DFT results

- AlCsS4Si (space group C2): r2SCAN+rVV10 (remark: without LO-TO splitting) ω_max(Γ) 581 cm-1
- NbRbS2 (space group P6_3/mmc): r2SCAN meta-GGA (remark: without LO-TO splitting) ω_max(Γ) 403 cm-1
- AgP2S6Sb (space group R-3): r2SCAN meta-GGA (remark: without LO-TO splitting) ω_max(Γ) 557 cm-1
- LiNaO (space group P6_3/mmc): r2SCAN meta-GGA (remark: without LO-TO splitting) ω_max(Γ) 556 cm-1
- BiCu2LaS4 (space group Pm): r2SCAN meta-GGA (remark: without LO-TO splitting) ω_max(Γ) 319 cm-1
- sodium magnesium fluoride (NaMgF3) (space group Pm-3m): r2SCAN meta-GGA (remark: without LO-TO splitting) ω_max(Γ) 561 cm-1
- NaO10SiSrTi2V (space group C2): r2SCAN meta-GGA (remark: without LO-TO splitting) ω_max(Γ) 962 cm-1
- lithium magnesium nitride (LiMgN) (space group P4/nmm): r2SCAN meta-GGA (remark: without LO-TO splitting) ω_max(Γ) 636 cm-1